DFT results

ωB97X-D3(BJ) predicts that the transition state of the gas-phase oxidative addition Mo(EtCp)2 + NH3 → MoH(EtCp)2(NH2) (on the triplet surface) has a magnitude of the imaginary wavenumber of 1309 cm-1, a Σq_Hirshfeld (atoms of reactant 1) of 0.07 e and a net spin population on the first reactant fragment of 1.76.
DFT (r2SCAN) predicts that near-interface H interstitial in Si$_3$N$_4$/Si(111) (4.1 Å from interface 2 into the Si, 2×Si bonds at Q = +1, 1×Si bonds at Q = -1, E$_F$ at Si valence-band top, chemical potential from the isolated H$_2$ molecule) (remark: one site in one model; not checked against measurements) has a formation energy, charge state +1 of 0.85 eV and a formation energy, charge state 0 of 1.40 eV.
r²SCAN on r²SCAN+rVV10 geometries predicts that the reaction Si-Si + H2 → Si-H + H-Si of one molecule with one Si-Si bond in glassy SiO_x at x = 1.5 (Si$_{44}$O$_{66}$ structural model) (at one 2.41 Å bond picked as typical, with the attacked Si bonded to 4 Si, and the leaving Si to 2 O and 2 Si at angles of 102°, 110° and 118° to the bond) (remark: barely checked against measurements; the glass is a bond-switching model; other bonds change too; probably about 0.2 eV too low, to judge by coupled cluster on molecules) has an energy of the transition state with respect to the separated reactants (free molecule and glass) of 2.26 eV and an activation energy relative to the molecule's lowest-energy state next to the bond of 2.31 eV.
r²SCAN+rVV10//rev-vdW-DF2 gives cleavage of adsorbed cyclo[CH(SiH$_2$)CHCHCHCH] into adsorbed cyclopentadienyl and adsorbed SiH$_2$ on the mixed Si/Ti-terminated Ti$_5$Si$_3$(0001) surface (remark: the same calculation in rev-vdW-DF2 missed its lab check; run without spin, with rev-vdW-DF2's change with spin added; the program warned about an electronic state) an activation energy from the adsorbed reactant of 0.33 eV.